HfCrF$_6$ (I4/mmm, tetragonal); r²SCAN+U; maximum local magnetic moment 3.17 μB; magnetization 0.00 T; energy change from FM to the most stable non-FM ordering -1 meV per magnetic atom